DFT results

PbAg$_{2}$Te$_{2}$ in No. 164 / r²SCAN+rVV10 / crystallographic density D$_{x}$: 8.02 g cm⁻³ / cohesive energy per atom: 3.11 eV atom⁻¹
Zr5Ge4 in P63/mcm / r2SCAN / mean atomic volume: 19.1 Å^3/atom
CrVF6 in R-3 / r²SCAN+U / E$_{f}$: -3.12 eV atom⁻¹
Li2SrO2 in P-3m1 / r2SCAN / bulk modulus B$_{0}$: 84 GPa
Mo$_{3}$V$_{2}$Li$_{5}$O$_{10}$ in No. 2 / r²SCAN+U+rVV10 / site magnetic moment (max.): 1.64 μB / magnetic energy difference ΔE = E$_{other}$ − E$_{FM}$ (lowest-energy other order): -194 meV per magnetic atom
LuAlO3 in Pnma / PBEsol, on the structure from r²SCAN, of the electrons alone, at long wavelengths / refractive index calculated with the PBEsol functional: 2.035 / birefringence Δn calculated with PBEsol: 0.041 [experiment: refractive index = 1.94 (298 K, Ce-activated)]
NiCuF$_{6}$ in No. 148 / PBE / mean atomic volume: 11.8 Å^3/atom
Mo$_{3}$SiO$_{8}$ in No. 156 / HSE06 / theoretical E$_{g}$^dir: 2.30 eV
TlS in R-3m / r2SCAN / magnetic moment per atom: 0.00 μB/atom
U$_{5}$ON$_{4}$ in No. 2 / r2SCAN / crystallographic density D$_{x}$: 14.25 g cm⁻³ / energy relative to competing phases: 18 meV/atom / cohesive energy per atom: 6.68 eV atom⁻¹ / Fermi-level density of states: 0.63 per eV per atom
YEuN$_{2}$ in No. 123 / r2SCAN / E$_{f}$: -1.51 eV atom⁻¹
GaMn$_{2}$S$_{4}$ in No. 227 / r2SCAN / crystallographic density D$_{x}$: 3.84 g cm⁻³ / energy relative to competing phases: 35 meV/atom / cohesive energy per atom: 3.93 eV atom⁻¹ / Fermi-level density of states: 0.33 per eV per atom
sodium ozonide in No. 59 / r²SCAN+rVV10 / E$_{f}$: -0.63 eV atom⁻¹
AlZn$_{2}$CuSe$_{4}$ in No. 121 / r2SCAN / E$_{f}$: -0.80 eV atom⁻¹
dimanganese trisulfate in No. 2 / r²SCAN+U / mean atomic volume: 12.8 Å^3/atom
cesium strontium chloride in No. 148 / r²SCAN+rVV10 / magnetic moment per atom: 0.00 μB/atom